Relaxed structures from a DFT study of the reaction O-Ti(OiPr)3* + H2O → O-Ti(OH)(OiPr)2* + iPrOH (co-reactant's ligand exchange; following O-H* + Ti(OiPr)4 → O-Ti(OiPr)3* + iPrOH; the grafted Ti is bonded to two O and one OH of the surface) on hydroxylated monoclinic ZrO2(001), with 7.5 bridging OH per nm²

They can include metastable forms, forms that only their symmetry keeps from distorting, and reference structures, such as a clean host or a free molecule. Many lattices were held, and may come from another functional. Learned potentials proposed many of the starting structures, and made any amorphous part.

A slab (9 C, 38 H, 76 O, 1 Ti and 32 Zr atoms), relaxed in r2SCAN+rVV10 with the first 36 atoms held:
156
Lattice="10.2553 0 0 0 10.4642 0 0 0 30" pbc="T T F"
H 3.344 1.965 6.001
H 8.471 1.965 6.001
H 3.344 7.197 6
H 8.47 7.197 6.002
O 3.894 1.322 6.456
O 9.021 1.323 6.457
O 3.893 6.554 6.456
O 9.021 6.554 6.457
H 0.603 0.282 6.557
H 5.73 0.278 6.562
H 0.602 5.511 6.561
H 5.73 5.51 6.561
O 4.349 3.903 6.783
O 9.478 3.904 6.783
O 4.349 9.136 6.783
O 9.477 9.136 6.783
O 1.222 0.825 7.076
O 6.349 0.824 7.077
O 1.222 6.057 7.077
O 6.349 6.056 7.077
Zr 3.026 5.014 7.702
Zr 8.153 5.014 7.702
Zr 3.026 10.246 7.702
Zr 8.154 10.246 7.702
Zr 5.121 2.435 7.93
Zr 10.249 2.435 7.93
Zr 5.122 7.667 7.93
Zr 10.249 7.667 7.93
O 1.74 3.493 8.247
O 6.868 3.492 8.246
O 1.74 8.725 8.247
O 6.868 8.724 8.246
O 3.649 1.244 9.036
O 8.777 1.244 9.037
O 3.649 6.476 9.036
O 8.777 6.476 9.037
O 4.073 3.926 9.338
O 9.201 3.927 9.334
O 4.075 9.157 9.332
O 9.198 9.155 9.336
O 5.987 1.648 9.847
O 0.857 1.65 9.855
O 0.856 6.882 9.853
O 5.98 6.88 9.858
Zr 2.502 2.801 10.24
Zr 7.628 2.805 10.239
Zr 2.504 8.029 10.236
Zr 7.624 8.032 10.241
Zr 4.773 0.219 10.673
Zr 9.89 0.216 10.672
Zr 4.761 5.448 10.686
Zr 9.891 5.454 10.672
O 1.331 4.306 10.975
O 6.457 4.299 10.987
O 1.324 9.52 10.979
O 6.456 9.524 10.99
O 3.191 1.333 11.635
O 8.314 1.337 11.633
O 3.188 6.572 11.64
O 8.318 6.569 11.631
O 3.661 3.875 11.919
O 8.801 3.87 11.908
O 3.67 9.111 11.905
O 8.792 9.11 11.922
O 0.379 0.876 12.575
O 5.532 0.907 12.569
O 0.387 6.124 12.592
O 5.522 6.136 12.597
Zr 2.076 4.962 12.883
Zr 7.249 4.996 12.884
Zr 2.098 10.229 12.865
Zr 7.244 10.233 12.892
Zr 4.343 2.405 13.308
Zr 9.47 2.411 13.298
Zr 4.348 7.667 13.288
Zr 9.467 7.658 13.312
O 0.953 3.421 13.598
O 6.029 3.532 13.649
O 0.915 8.747 13.664
O 6.029 8.762 13.665
O 2.751 1.269 14.242
O 7.912 1.307 14.24
O 2.769 6.509 14.242
O 7.91 6.539 14.232
O 3.251 3.953 14.511
O 8.381 4 14.487
O 3.22 9.199 14.478
O 8.358 9.244 14.526
O 10.191 1.736 15.343
O 5.079 1.761 15.274
O 5.034 7.039 15.333
O 10.176 7.074 15.308
Zr 1.716 8.004 15.543
Zr 1.658 2.75 15.63
Zr 6.86 2.778 15.56
Zr 6.857 8.006 15.594
Zr 3.832 0.213 15.842
Zr 3.888 5.427 15.771
Zr 8.995 5.468 15.912
Zr 8.91 0.235 15.976
O 0.686 4.558 16.019
O 5.7 4.476 16.332
O 0.552 9.609 16.342
O 5.642 9.663 16.409
O 7.366 1.217 16.739
H 6.34 5.173 16.661
O 7.437 6.45 16.739
H 6.272 10.372 16.71
O 2.659 1.399 16.853
O 2.427 6.418 16.866
O 8.168 3.788 17.03
O 2.951 9.051 17.045
O 3.089 3.985 17.129
O 8.114 9.015 17.077
H 1.058 10.034 17.052
H 8.813 3.206 17.446
H 8.769 8.391 17.407
H 3.479 3.168 17.473
H 3.546 8.442 17.492
Ti 1.372 5.026 17.779
H 10.241 1.641 18.024
O 0.85 3.047 17.95
O 9.954 5.9 17.981
O 9.66 0.846 18.175
H 1.523 2.597 18.48
H 8.343 6.832 18.796
H 7.2 10.372 18.878
H 8.29 2.1 19.099
H 4.754 4.959 19.145
H 0.076 8.318 19.09
C 9.289 6.412 19.158
C 8.866 1.2 19.351
O 2.063 5.161 19.441
H 4.237 6.634 19.433
H 8.373 4.517 19.593
C 7.902 0.089 19.688
C 10.141 7.498 19.791
C 4.365 5.652 19.898
H 8.44 9.626 19.894
C 8.977 5.27 20.107
H 0.847 7.091 20.112
H 0.222 2.325 20.271
H 3.476 3.046 20.283
C 9.815 1.488 20.5
H 9.899 4.806 20.469
C 3.038 5.153 20.453
H 7.347 0.372 20.587
H 0.165 0.603 20.719
H 5.107 5.744 20.695
H 9.628 7.908 20.665
C 3.146 3.758 21.048
H 8.412 5.643 20.966
H 2.698 5.848 21.239
H 9.245 1.75 21.396
H 2.179 3.429 21.436
H 3.873 3.741 21.865

A slab (9 C, 38 H, 76 O, 1 Ti and 32 Zr atoms), relaxed in r2SCAN+rVV10 with the first 36 atoms held:
156
Lattice="10.2553 0 0 0 10.4642 0 0 0 30" pbc="T T F"
H 3.344 1.965 6.001
H 8.471 1.965 6.001
H 3.344 7.197 6
H 8.47 7.197 6.002
O 3.894 1.322 6.456
O 9.021 1.323 6.457
O 3.893 6.554 6.456
O 9.021 6.554 6.457
H 0.603 0.282 6.557
H 5.73 0.278 6.562
H 0.602 5.511 6.561
H 5.73 5.51 6.561
O 4.349 3.903 6.783
O 9.478 3.904 6.783
O 4.349 9.136 6.783
O 9.477 9.136 6.783
O 1.222 0.825 7.076
O 6.349 0.824 7.077
O 1.222 6.057 7.077
O 6.349 6.056 7.077
Zr 3.026 5.014 7.702
Zr 8.153 5.014 7.702
Zr 3.026 10.246 7.702
Zr 8.154 10.246 7.702
Zr 5.121 2.435 7.93
Zr 10.249 2.435 7.93
Zr 5.122 7.667 7.93
Zr 10.249 7.667 7.93
O 1.74 3.493 8.247
O 6.868 3.492 8.246
O 1.74 8.725 8.247
O 6.868 8.724 8.246
O 3.649 1.244 9.036
O 8.777 1.244 9.037
O 3.649 6.476 9.036
O 8.777 6.476 9.037
O 4.074 3.925 9.339
O 9.196 3.924 9.339
O 4.073 9.156 9.335
O 9.196 9.154 9.339
O 0.862 1.641 9.841
O 5.99 1.642 9.845
O 0.86 6.874 9.839
O 5.987 6.874 9.851
Zr 2.503 2.797 10.237
Zr 7.623 2.807 10.245
Zr 2.501 8.027 10.234
Zr 7.626 8.034 10.245
Zr 4.769 0.219 10.674
Zr 9.888 0.223 10.67
Zr 4.771 5.45 10.683
Zr 9.887 5.457 10.671
O 1.325 4.297 10.973
O 6.449 4.288 11.006
O 1.314 9.511 10.984
O 6.446 9.511 11.005
O 3.197 1.333 11.624
O 8.312 1.34 11.637
O 3.196 6.571 11.629
O 8.313 6.569 11.639
O 3.662 3.875 11.923
O 8.791 3.886 11.926
O 3.663 9.111 11.915
O 8.789 9.111 11.932
O 0.399 0.918 12.545
O 5.54 0.918 12.567
O 5.527 6.149 12.593
O 0.407 6.158 12.554
Zr 2.091 4.989 12.858
Zr 7.246 5.002 12.912
Zr 2.083 10.218 12.865
Zr 7.242 10.226 12.898
Zr 4.357 2.406 13.303
Zr 9.46 2.414 13.301
Zr 9.456 7.638 13.322
Zr 4.352 7.668 13.299
O 0.907 3.517 13.627
O 6.018 3.547 13.683
O 0.884 8.764 13.684
O 6.018 8.78 13.696
O 2.767 1.274 14.205
O 7.894 1.308 14.244
O 2.776 6.518 14.22
O 7.894 6.543 14.25
O 3.229 3.968 14.517
O 8.366 3.995 14.541
O 3.206 9.202 14.493
O 8.359 9.235 14.541
O 10.226 1.703 15.237
O 5.052 1.764 15.305
O 10.21 6.968 15.279
O 5.021 7.035 15.351
Zr 1.679 2.768 15.549
Zr 6.835 2.783 15.599
Zr 1.703 7.985 15.562
Zr 6.843 8.025 15.623
Zr 3.785 0.22 15.849
Zr 3.841 5.441 15.805
Zr 8.937 0.258 15.937
Zr 8.977 5.457 15.995
O 0.54 4.311 16.335
O 5.63 4.449 16.388
O 0.515 9.573 16.37
O 5.606 9.668 16.439
O 7.418 1.236 16.767
O 2.502 1.368 16.794
H 6.266 5.118 16.75
O 2.357 6.399 16.791
O 7.424 6.477 16.76
H 6.242 10.343 16.782
H 1.044 10.066 17.018
O 8.058 3.817 17.114
O 2.935 9.062 17.069
O 8.093 9.089 17.116
O 2.946 3.944 17.152
H 8.753 8.466 17.442
H 8.688 3.204 17.506
H 3.577 8.471 17.477
H 3.358 3.198 17.606
O 9.791 1.125 18.031
Ti 1.327 4.997 17.995
O 9.929 6 18.025
H 4.582 6.595 18.194
H 0.104 1.906 18.27
H 8.967 1.226 18.526
H 8.298 6.993 18.708
H 0.131 8.463 18.845
O 0.85 3.402 18.929
C 9.244 6.633 19.126
C 4.604 6.286 19.245
H 4.883 5.229 19.29
H 2.628 1.511 19.435
O 2.264 5.692 19.387
H 5.392 6.873 19.725
H 2.956 7.572 19.744
C 10.056 7.803 19.655
H 3.438 3.065 19.759
H 8.357 4.782 19.772
C 3.261 6.527 19.924
C 2.683 2.36 20.123
C 1.327 3.041 20.23
C 8.919 5.615 20.202
H 0.686 7.45 20.188
H 9.446 8.394 20.345
H 0.266 1.161 20.48
H 9.832 5.228 20.664
H 1.445 3.967 20.809
C 0.307 2.156 20.932
H 9.568 2.61 20.89
H 8.311 6.082 20.983
H 3.011 2.001 21.104
C 3.348 6.286 21.423
H 3.67 5.258 21.618
H 2.372 6.434 21.891
H 4.065 6.969 21.886
H 0.581 2.037 21.984

A slab (9 C, 38 H, 76 O, 1 Ti and 32 Zr atoms), relaxed in r2SCAN+rVV10 with the first 36 atoms held:
156
Lattice="10.2553 0 0 0 10.4642 0 0 0 30" pbc="T T F"
H 3.344 1.965 6.001
H 8.471 1.965 6.001
H 3.344 7.197 6
H 8.47 7.197 6.002
O 3.894 1.322 6.456
O 9.021 1.323 6.457
O 3.893 6.554 6.456
O 9.021 6.554 6.457
H 0.603 0.282 6.557
H 5.73 0.278 6.562
H 0.602 5.511 6.561
H 5.73 5.51 6.561
O 4.349 3.903 6.783
O 9.478 3.904 6.783
O 4.349 9.136 6.783
O 9.477 9.136 6.783
O 1.222 0.825 7.076
O 6.349 0.824 7.077
O 1.222 6.057 7.077
O 6.349 6.056 7.077
Zr 3.026 5.014 7.702
Zr 8.153 5.014 7.702
Zr 3.026 10.246 7.702
Zr 8.154 10.246 7.702
Zr 5.121 2.435 7.93
Zr 10.249 2.435 7.93
Zr 5.122 7.667 7.93
Zr 10.249 7.667 7.93
O 1.74 3.493 8.247
O 6.868 3.492 8.246
O 1.74 8.725 8.247
O 6.868 8.724 8.246
O 3.649 1.244 9.036
O 8.777 1.244 9.037
O 3.649 6.476 9.036
O 8.777 6.476 9.037
O 4.074 3.925 9.34
O 9.197 3.924 9.339
O 4.072 9.156 9.336
O 9.196 9.154 9.339
O 0.864 1.638 9.839
O 5.99 1.642 9.845
O 0.862 6.872 9.838
O 5.987 6.875 9.851
Zr 2.502 2.797 10.238
Zr 7.623 2.808 10.244
Zr 2.5 8.027 10.234
Zr 7.626 8.034 10.245
Zr 4.769 0.219 10.674
Zr 9.888 0.223 10.67
Zr 4.77 5.451 10.684
Zr 9.888 5.458 10.672
O 1.322 4.295 10.978
O 6.45 4.29 11.003
O 1.311 9.506 10.989
O 6.447 9.512 11.005
O 3.197 1.334 11.623
O 8.313 1.339 11.636
O 3.194 6.571 11.631
O 8.314 6.568 11.638
O 3.66 3.877 11.925
O 8.792 3.885 11.925
O 3.662 9.111 11.917
O 8.789 9.111 11.933
O 0.402 0.923 12.542
O 5.539 0.917 12.566
O 5.526 6.149 12.594
O 0.408 6.162 12.555
Zr 2.09 4.991 12.862
Zr 7.247 5.003 12.909
Zr 2.081 10.217 12.868
Zr 7.241 10.226 12.898
Zr 4.353 2.405 13.301
Zr 9.462 2.415 13.301
Zr 9.456 7.64 13.324
Zr 4.351 7.667 13.302
O 0.904 3.523 13.637
O 6.018 3.545 13.675
O 0.876 8.774 13.7
O 6.018 8.778 13.696
O 2.765 1.273 14.204
O 7.897 1.31 14.242
O 2.772 6.52 14.225
O 7.894 6.546 14.246
O 3.228 3.967 14.524
O 8.368 3.997 14.536
O 3.202 9.199 14.496
O 8.358 9.238 14.543
O 10.231 1.697 15.237
O 5.051 1.762 15.296
O 10.206 6.969 15.289
O 5.019 7.036 15.353
Zr 1.677 2.77 15.559
Zr 6.829 2.784 15.588
Zr 1.696 7.989 15.573
Zr 6.846 8.02 15.622
Zr 3.791 0.218 15.844
Zr 3.835 5.445 15.81
Zr 8.932 0.261 15.941
Zr 8.982 5.448 15.998
O 0.541 4.303 16.355
O 5.628 4.449 16.38
O 0.503 9.57 16.405
O 5.608 9.665 16.435
H 6.267 5.122 16.734
O 7.398 1.226 16.756
O 2.519 1.376 16.793
O 2.343 6.399 16.796
O 7.42 6.462 16.752
H 6.244 10.346 16.77
O 8.058 3.798 17.101
O 2.937 9.068 17.074
O 8.096 9.084 17.115
H 1.039 10.058 17.051
O 2.957 3.956 17.17
H 8.785 8.484 17.424
H 8.7 3.173 17.457
H 3.586 8.481 17.475
H 3.388 3.211 17.608
O 9.727 1.206 18.04
Ti 1.331 4.99 18.025
O 9.907 5.956 18.049
H 4.585 6.594 18.16
H 0.073 1.942 18.331
H 8.887 1.32 18.506
H 8.322 7.088 18.63
O 0.962 3.373 18.972
H 2.197 1.017 19.098
C 9.171 6.598 19.116
H 0.246 8.309 19.09
C 4.588 6.397 19.238
H 4.897 5.36 19.397
O 2.272 5.732 19.39
H 7.972 4.858 19.495
H 2.881 7.667 19.57
H 5.347 7.055 19.672
C 10.027 7.637 19.814
C 3.222 6.659 19.861
H 2.77 3.318 19.957
C 1.853 1.384 20.068
C 1.757 2.902 20.076
C 8.606 5.551 20.053
H 0.883 0.928 20.29
H 0.556 7.165 20.408
H 9.406 4.986 20.535
H 9.401 8.241 20.477
H 2.56 1.06 20.838
H 8.003 6.032 20.83
C 1.181 3.412 21.385
H 1.154 4.503 21.398
C 3.293 6.576 21.38
H 0.166 3.027 21.524
H 3.639 5.584 21.685
H 2.311 6.75 21.826
H 3.988 7.324 21.772
H 1.793 3.071 22.226

A slab (9 C, 38 H, 76 O, 1 Ti and 32 Zr atoms), relaxed in r2SCAN+rVV10 with the first 36 atoms held:
156
Lattice="10.2553 0 0 0 10.4642 0 0 0 30" pbc="T T F"
H 3.344 1.965 6.001
H 8.471 1.965 6.001
H 3.344 7.197 6
H 8.47 7.197 6.002
O 3.894 1.322 6.456
O 9.021 1.323 6.457
O 3.893 6.554 6.456
O 9.021 6.554 6.457
H 0.603 0.282 6.557
H 5.73 0.278 6.562
H 0.602 5.511 6.561
H 5.73 5.51 6.561
O 4.349 3.903 6.783
O 9.478 3.904 6.783
O 4.349 9.136 6.783
O 9.477 9.136 6.783
O 1.222 0.825 7.076
O 6.349 0.824 7.077
O 1.222 6.057 7.077
O 6.349 6.056 7.077
Zr 3.026 5.014 7.702
Zr 8.153 5.014 7.702
Zr 3.026 10.246 7.702
Zr 8.154 10.246 7.702
Zr 5.121 2.435 7.93
Zr 10.249 2.435 7.93
Zr 5.122 7.667 7.93
Zr 10.249 7.667 7.93
O 1.74 3.493 8.247
O 6.868 3.492 8.246
O 1.74 8.725 8.247
O 6.868 8.724 8.246
O 3.649 1.244 9.036
O 8.777 1.244 9.037
O 3.649 6.476 9.036
O 8.777 6.476 9.037
O 4.074 3.925 9.339
O 9.196 3.925 9.34
O 4.073 9.157 9.335
O 9.196 9.155 9.339
O 0.862 1.641 9.842
O 5.989 1.643 9.845
O 0.86 6.874 9.84
O 5.987 6.875 9.851
Zr 2.503 2.797 10.237
Zr 7.623 2.808 10.245
Zr 2.501 8.027 10.234
Zr 7.626 8.034 10.245
Zr 4.769 0.219 10.674
Zr 9.888 0.224 10.671
Zr 4.771 5.451 10.684
Zr 9.887 5.457 10.672
O 1.324 4.296 10.975
O 6.45 4.29 11.005
O 1.315 9.512 10.984
O 6.448 9.513 11.003
O 3.197 1.333 11.623
O 8.312 1.34 11.637
O 3.196 6.572 11.63
O 8.314 6.569 11.638
O 3.663 3.876 11.922
O 8.792 3.886 11.928
O 3.664 9.112 11.913
O 8.789 9.111 11.931
O 0.398 0.918 12.548
O 5.54 0.918 12.568
O 5.527 6.148 12.594
O 0.406 6.156 12.557
Zr 2.09 4.989 12.859
Zr 7.248 5.004 12.912
Zr 2.083 10.218 12.865
Zr 7.243 10.227 12.897
Zr 4.356 2.407 13.302
Zr 9.462 2.416 13.305
Zr 9.457 7.64 13.322
Zr 4.353 7.669 13.298
O 0.908 3.516 13.632
O 6.02 3.547 13.682
O 0.886 8.762 13.684
O 6.02 8.779 13.693
O 2.769 1.275 14.202
O 7.894 1.309 14.245
O 2.774 6.521 14.221
O 7.896 6.544 14.248
O 3.23 3.97 14.517
O 8.369 3.997 14.545
O 3.206 9.2 14.49
O 8.361 9.236 14.539
O 10.224 1.709 15.246
O 5.05 1.767 15.306
O 10.206 6.975 15.289
O 5.023 7.039 15.351
Zr 1.684 2.767 15.556
Zr 6.832 2.787 15.598
Zr 1.702 7.984 15.567
Zr 6.849 8.022 15.62
Zr 3.789 0.216 15.842
Zr 3.837 5.449 15.803
Zr 8.935 0.26 15.935
Zr 8.988 5.452 16
O 0.553 4.314 16.343
O 5.627 4.451 16.389
O 0.518 9.581 16.369
O 5.61 9.667 16.435
O 7.414 1.239 16.767
O 2.492 1.35 16.786
H 6.265 5.118 16.75
O 2.352 6.397 16.797
O 7.433 6.475 16.758
H 6.244 10.343 16.779
H 1.057 10.094 16.995
O 8.054 3.818 17.116
O 2.959 3.947 17.146
O 2.944 9.058 17.067
O 8.094 9.093 17.112
H 8.763 8.484 17.443
H 8.683 3.206 17.51
H 3.598 8.467 17.454
H 3.427 3.255 17.626
Ti 1.342 4.963 18.026
O 9.938 5.96 18.048
O 9.755 1.12 18.051
H 0.051 1.925 18.242
H 4.599 6.58 18.153
H 8.898 1.258 18.478
H 8.338 7.055 18.643
H 0.242 8.435 18.777
O 0.917 3.326 18.906
H 3.245 1.903 19.036
C 9.258 6.677 19.1
C 4.61 6.373 19.229
H 4.935 5.339 19.375
O 2.291 5.694 19.393
H 2.902 7.628 19.573
C 10.106 7.832 19.603
H 5.364 7.036 19.663
H 8.289 4.887 19.799
C 2.986 2.48 19.928
H 3.473 3.459 19.906
C 3.246 6.62 19.86
H 1.046 1.619 20.01
C 1.476 2.632 20.034
C 8.86 5.724 20.208
H 0.696 7.465 20.188
H 9.499 8.485 20.238
H 9.745 5.338 20.717
H 3.362 1.932 20.797
H 8.239 6.247 20.943
C 1.063 3.288 21.339
H 10.231 3.319 21.429
H 1.454 4.306 21.394
C 3.323 6.534 21.378
H 3.689 5.549 21.682
H 2.336 6.687 21.822
H 4.002 7.295 21.772
H 1.459 2.717 22.184

A slab (9 C, 38 H, 76 O, 1 Ti and 32 Zr atoms), relaxed in r2SCAN+rVV10 with the first 36 atoms held:
156
Lattice="10.2553 0 0 0 10.4642 0 0 0 30" pbc="T T F"
H 3.344 1.965 6.001
H 8.471 1.965 6.001
H 3.344 7.197 6
H 8.47 7.197 6.002
O 3.894 1.322 6.456
O 9.021 1.323 6.457
O 3.894 6.554 6.456
O 9.021 6.554 6.456
H 0.603 0.282 6.557
H 5.73 0.278 6.562
H 0.602 5.511 6.561
H 5.73 5.51 6.561
O 4.349 3.903 6.783
O 9.478 3.904 6.783
O 4.349 9.136 6.783
O 9.477 9.136 6.783
O 1.222 0.825 7.076
O 6.349 0.824 7.078
O 1.222 6.057 7.077
O 6.349 6.056 7.077
Zr 3.026 5.014 7.702
Zr 8.153 5.014 7.702
Zr 3.026 10.246 7.702
Zr 8.154 10.246 7.702
Zr 5.121 2.435 7.93
Zr 10.249 2.435 7.93
Zr 5.122 7.667 7.93
Zr 10.249 7.667 7.93
O 1.74 3.493 8.247
O 6.868 3.492 8.246
O 1.74 8.725 8.247
O 6.868 8.724 8.246
O 3.649 1.244 9.036
O 8.777 1.244 9.037
O 3.649 6.476 9.036
O 8.777 6.476 9.036
O 4.075 3.925 9.34
O 9.196 3.924 9.34
O 4.073 9.156 9.335
O 9.195 9.154 9.339
O 0.862 1.64 9.841
O 5.99 1.641 9.845
O 0.86 6.873 9.839
O 5.988 6.874 9.852
Zr 2.502 2.796 10.237
Zr 7.622 2.807 10.245
Zr 2.501 8.026 10.234
Zr 7.626 8.033 10.247
Zr 4.769 0.219 10.674
Zr 9.888 0.222 10.671
Zr 4.771 5.449 10.684
Zr 9.887 5.456 10.672
O 1.324 4.294 10.974
O 6.45 4.288 11.007
O 1.314 9.51 10.985
O 6.447 9.511 11.005
O 3.197 1.332 11.624
O 8.312 1.339 11.637
O 3.195 6.569 11.63
O 8.313 6.569 11.64
O 3.662 3.874 11.924
O 8.791 3.885 11.928
O 3.663 9.109 11.914
O 8.789 9.11 11.932
O 0.399 0.917 12.546
O 5.539 0.916 12.568
O 5.527 6.147 12.596
O 0.407 6.155 12.555
Zr 2.089 4.986 12.859
Zr 7.246 5 12.914
Zr 2.082 10.215 12.865
Zr 7.241 10.225 12.899
Zr 4.356 2.405 13.304
Zr 9.458 2.412 13.302
Zr 9.456 7.636 13.323
Zr 4.351 7.666 13.3
O 0.905 3.514 13.63
O 6.018 3.544 13.683
O 0.884 8.761 13.684
O 6.018 8.776 13.695
O 2.766 1.272 14.205
O 7.893 1.305 14.245
O 2.775 6.514 14.222
O 7.894 6.54 14.253
O 3.227 3.964 14.519
O 8.367 3.993 14.545
O 3.205 9.199 14.492
O 8.359 9.231 14.542
O 10.225 1.699 15.239
O 5.052 1.764 15.307
O 10.211 6.965 15.28
O 5.02 7.033 15.353
Zr 1.676 2.764 15.551
Zr 6.836 2.781 15.601
Zr 1.704 7.981 15.564
Zr 6.842 8.022 15.624
Zr 3.784 0.218 15.848
Zr 3.839 5.438 15.807
Zr 8.939 0.252 15.937
Zr 8.979 5.456 16
O 0.541 4.306 16.341
O 5.63 4.447 16.387
O 0.519 9.572 16.368
O 5.607 9.669 16.435
O 7.423 1.236 16.768
O 2.498 1.362 16.795
H 6.266 5.114 16.754
O 2.359 6.396 16.796
O 7.427 6.478 16.764
H 6.243 10.342 16.781
H 1.051 10.072 17.009
O 8.055 3.818 17.119
O 2.941 9.057 17.068
O 8.089 9.087 17.116
O 2.946 3.938 17.157
H 8.683 3.207 17.518
H 3.593 8.464 17.458
H 8.735 8.461 17.459
H 3.363 3.193 17.608
O 9.792 1.109 18.04
Ti 1.329 4.987 18.006
O 9.934 5.998 18.029
H 4.625 6.513 18.191
H 0.105 1.888 18.275
H 8.961 1.223 18.521
H 8.297 6.975 18.722
H 0.101 8.489 18.796
O 0.849 3.407 18.954
C 9.258 6.641 19.13
C 4.606 6.299 19.265
H 4.883 5.251 19.412
O 2.268 5.697 19.39
H 2.552 1.456 19.485
H 2.934 7.612 19.576
C 10.059 7.835 19.622
H 5.376 6.93 19.719
H 3.415 2.982 19.796
H 8.421 4.785 19.828
C 3.241 6.594 19.87
H 0.708 7.506 20.136
C 2.635 2.309 20.166
C 8.972 5.638 20.232
C 1.305 3.04 20.262
H 9.455 8.423 20.319
H 0.175 1.202 20.515
H 9.901 5.282 20.686
H 1.454 3.966 20.833
H 9.527 2.686 20.91
C 0.248 2.197 20.961
H 8.366 6.109 21.012
H 2.947 1.948 21.15
C 3.279 6.502 21.389
H 3.604 5.502 21.693
H 2.287 6.683 21.809
H 3.974 7.236 21.806
H 0.51 2.074 22.016

A slab (6 C, 30 H, 75 O, 1 Ti and 32 Zr atoms), relaxed in r2SCAN+rVV10 with the first 36 atoms held:
144
Lattice="10.2553 0 0 0 10.4642 0 0 0 30" pbc="T T F"
H 3.344 1.965 6.001
H 8.471 1.965 6.001
H 3.344 7.197 6
H 8.47 7.197 6.002
O 3.894 1.322 6.456
O 9.021 1.323 6.457
O 3.893 6.554 6.456
O 9.021 6.554 6.457
H 0.603 0.282 6.557
H 5.73 0.278 6.562
H 0.602 5.511 6.561
H 5.73 5.51 6.561
O 4.349 3.903 6.783
O 9.478 3.904 6.783
O 4.349 9.136 6.783
O 9.477 9.136 6.783
O 1.222 0.825 7.076
O 6.349 0.824 7.077
O 1.222 6.057 7.077
O 6.349 6.056 7.077
Zr 3.026 5.014 7.702
Zr 8.153 5.014 7.702
Zr 3.026 10.246 7.702
Zr 8.154 10.246 7.702
Zr 5.121 2.435 7.93
Zr 10.249 2.435 7.93
Zr 5.122 7.667 7.93
Zr 10.249 7.667 7.93
O 1.74 3.493 8.247
O 6.868 3.492 8.246
O 1.74 8.725 8.247
O 6.868 8.724 8.246
O 3.649 1.244 9.036
O 8.777 1.244 9.037
O 3.649 6.476 9.036
O 8.777 6.476 9.037
O 4.074 3.925 9.342
O 9.197 3.925 9.339
O 4.072 9.157 9.334
O 9.198 9.155 9.335
O 0.86 1.647 9.847
O 5.99 1.641 9.842
O 0.857 6.879 9.846
O 5.988 6.871 9.85
Zr 2.502 2.8 10.242
Zr 7.624 2.804 10.242
Zr 2.501 8.029 10.236
Zr 7.629 8.031 10.24
Zr 4.762 0.223 10.67
Zr 9.89 0.22 10.673
Zr 4.77 5.451 10.687
Zr 9.892 5.454 10.672
O 1.334 4.304 10.976
O 6.448 4.283 11.01
O 1.32 9.517 10.984
O 6.441 9.512 10.993
O 3.194 1.337 11.624
O 8.313 1.34 11.632
O 3.192 6.569 11.637
O 8.32 6.567 11.633
O 3.669 3.877 11.936
O 8.797 3.88 11.924
O 3.664 9.111 11.913
O 8.787 9.11 11.914
O 0.391 0.903 12.561
O 5.536 0.926 12.561
O 0.406 6.142 12.568
O 5.531 6.15 12.592
Zr 2.093 4.983 12.875
Zr 7.248 4.997 12.907
Zr 2.099 10.232 12.868
Zr 7.223 10.218 12.876
Zr 4.371 2.42 13.318
Zr 9.461 2.413 13.301
Zr 9.473 7.647 13.308
Zr 4.341 7.661 13.302
O 0.933 3.471 13.608
O 6.03 3.553 13.704
O 0.892 8.783 13.684
O 5.998 8.78 13.688
O 2.795 1.282 14.214
O 7.891 1.29 14.229
O 2.761 6.521 14.239
O 7.911 6.534 14.24
O 3.238 3.967 14.539
O 8.379 3.981 14.531
O 3.212 9.211 14.496
O 8.336 9.212 14.491
O 10.215 1.71 15.289
O 5.105 1.757 15.328
O 5.021 7.02 15.343
O 10.2 7.042 15.282
Zr 1.668 2.779 15.57
Zr 6.885 2.785 15.626
Zr 1.708 8.012 15.583
Zr 6.842 7.993 15.615
Zr 3.823 0.229 15.849
Zr 3.834 5.445 15.828
Zr 8.932 0.192 15.856
Zr 8.995 5.477 15.961
O 0.603 4.419 16.21
O 5.628 4.436 16.415
O 0.54 9.658 16.411
O 5.647 9.658 16.446
O 7.584 1.267 16.79
O 2.509 1.352 16.792
H 6.268 5.107 16.77
O 2.39 6.446 16.828
O 7.417 6.469 16.755
H 1.163 10.255 16.867
H 6.277 10.278 16.87
O 8.112 3.855 17.106
O 8.145 9.046 17.066
O 2.972 9.087 17.055
O 2.918 3.955 17.197
H 8.749 8.4 17.452
H 3.579 8.483 17.495
H 8.704 3.267 17.59
H 3.369 3.26 17.691
O 9.921 6.128 17.901
Ti 1.292 5.019 17.992
H 0.418 0.885 18.618
H 9.304 6.104 18.64
O 0.621 3.535 18.792
H 3.643 7.027 18.967
H 9.138 1.588 19.197
H 1.517 8.291 19.27
H 2.606 1.789 19.362
O 2.134 5.74 19.43
C 10.172 1.357 19.47
C 2.977 6.798 19.82
C 0.684 2.61 19.862
C 2.136 8.026 20.131
C 2.132 2.3 20.207
H 10.157 0.635 20.292
H 2.675 3.221 20.434
H 2.774 8.883 20.368
H 0.198 3.082 20.73
H 4.423 5.474 20.731
C 3.834 6.357 20.994
H 1.486 7.824 20.988
H 2.182 1.64 21.077
H 4.521 7.156 21.287
H 3.2 6.109 21.85
